DFT results

The (110) surface of tetragonal Ru2 Ta1 V1 [P4/mmm] (4.1 Å thick) was studied in PBE, where its DOS within ~0.2 eV of EF equals 1.248 states/eV per atom.